According to RPBE//r2SCAN+rVV10, the reaction O-H* + BCl3 → O-BCl2* + HCl (first ligand exchange) on (-111) surface of monoclinic HfO2, hydroxylated with 2.3 terminal and 2.3 bridging OH plus 2.3 H2O per nm² (in-plane supercell area of 1.31 nm²) (remark: r2SCAN+rVV10 missed its lab check on barriers; a lower path may exist; other bonds change too) has a reaction barrier with respect to the adsorbed initial state of 0.86 eV and a TS energy relative to isolated reactants of 0.14 eV.

At the r2SCAN level, W diffusing by the vacancy mechanism in Ni2Al3 (P-3m1, No. 164) (substituting for Al, as a complex with a vacant Al site) (remark: not checked against measurements; activation energies built on it missed their lab check) shows a barrier to migration parallel to the (001) plane of 1.09 eV, an upper-bound activation energy for migration in three dimensions of 1.40 eV and a highest transition-state energy among the impurity hops, referenced to the ground-state impurity–vacancy complex of 1.09 eV.

According to PBEsol, a 4-atom Nb cluster on bare TaC(100) (lowest form found, unreacted with the surface) (remark: the same calculation in r2SCAN+rVV10 missed its lab check; the program warned about an electronic state) has a cohesive energy per atom of the adsorbed cluster, including its bonding to the surface, vs. free atoms (positive = bound) of 6.78 eV.

At the DD-PBE0 on HSE06 geometries level, Mg-site Ni in B1 magnesium oxide (charge +1, spin 1/2, about D4h symmetry, nucleus: Mg with 6 O at 2.07 to 2.31 Å, 4.25 Å from the atom with the most spin, mean of 4 alike) (remark: the isotropic part lacks core polarization) shows an isotropic HFCC of magnesium-25 of -0.56 MHz and an anisotropic ²⁵Mg hyperfine coupling constant b (A∥ = a + 2b) of -0.05 MHz.